Relaxed structures from a DFT study of the reaction N2O* → N2* + O* on Ir(111) precovered with 7.8 Cl per nm²

They can include metastable forms and reference structures, such as a clean host or a free molecule. Learned potentials proposed many of the starting structures, and made any amorphous part.

A slab (Cl8Ir96), relaxed in rev-vdW-DF2 with the first 64 atoms held:
104
Lattice="10.9144 0 0 -5.4572 9.4522 0 0 0 27.5" pbc="T T F"
Ir 1.364 0.788 6
Ir 4.093 0.788 6
Ir 6.822 0.788 6
Ir 9.55 0.788 6
Ir 0 3.151 6
Ir 2.729 3.151 6
Ir 5.457 3.151 6
Ir 8.186 3.151 6
Ir -1.364 5.514 6
Ir 1.364 5.514 6
Ir 4.093 5.514 6
Ir 6.822 5.514 6
Ir -2.729 7.877 6
Ir 0 7.877 6
Ir 2.729 7.877 6
Ir 5.457 7.877 6
Ir 0 0 8.228
Ir 2.729 0 8.228
Ir 5.457 0 8.228
Ir 8.186 0 8.228
Ir -1.364 2.363 8.228
Ir 1.364 2.363 8.228
Ir 4.093 2.363 8.228
Ir 6.822 2.363 8.228
Ir -2.729 4.726 8.228
Ir 0 4.726 8.228
Ir 2.729 4.726 8.228
Ir 5.457 4.726 8.228
Ir -4.093 7.089 8.228
Ir -1.364 7.089 8.228
Ir 1.364 7.089 8.228
Ir 4.093 7.089 8.228
Ir 0 1.575 10.456
Ir 2.729 1.575 10.456
Ir 5.457 1.575 10.456
Ir 8.186 1.575 10.456
Ir -1.364 3.938 10.456
Ir 1.364 3.938 10.456
Ir 4.093 3.938 10.456
Ir 6.822 3.938 10.456
Ir -2.729 6.301 10.456
Ir 0 6.301 10.456
Ir 2.729 6.301 10.456
Ir 5.457 6.301 10.456
Ir -4.093 8.665 10.456
Ir -1.364 8.665 10.456
Ir 1.364 8.665 10.456
Ir 4.093 8.665 10.456
Ir 1.364 0.788 12.684
Ir 4.093 0.788 12.684
Ir 6.822 0.788 12.684
Ir 9.55 0.788 12.684
Ir 0 3.151 12.684
Ir 2.729 3.151 12.684
Ir 5.457 3.151 12.684
Ir 8.186 3.151 12.684
Ir -1.364 5.514 12.684
Ir 1.364 5.514 12.684
Ir 4.093 5.514 12.684
Ir 6.822 5.514 12.684
Ir -2.729 7.877 12.684
Ir 0 7.877 12.684
Ir 2.729 7.877 12.684
Ir 5.457 7.877 12.684
Ir 2.727 0.001 14.855
Ir -1.35 2.363 14.871
Ir 1.368 2.364 14.945
Ir 4.094 2.36 14.932
Ir 6.817 2.363 14.88
Ir -2.727 4.737 14.883
Ir 0.01 4.715 14.945
Ir 5.463 4.735 14.935
Ir -1.354 7.088 14.882
Ir 6.824 7.081 14.947
Ir 0 9.445 14.88
Ir 2.734 9.444 14.913
Ir 5.465 9.433 14.888
Ir 2.72 4.739 14.953
Ir 1.373 7.087 14.96
Ir 4.095 7.079 14.976
Ir 8.185 1.573 17.005
Ir -1.349 3.919 17.048
Ir -1.366 8.673 17.011
Ir 0.004 1.554 17.077
Ir 2.747 1.576 17.095
Ir 5.447 1.578 17.105
Ir 4.109 3.921 17.078
Ir 6.798 3.94 17.07
Ir -2.702 6.314 17.085
Ir -0.007 6.312 17.099
Ir -4.057 8.658 17.06
Ir 1.344 8.678 17.096
Ir 4.114 8.665 17.101
Ir 1.37 3.919 17.162
Ir 2.722 6.312 17.173
Ir 5.481 6.285 17.164
Cl 8.166 3.248 18.993
Cl 2.554 0.151 19.078
Cl 6.134 0.416 19.15
Cl 10.085 0.42 19.132
Cl -1.326 6.38 19.141
Cl 1.231 3.655 19.449
Cl 2.54 6.649 19.441
Cl 5.787 6.212 19.451
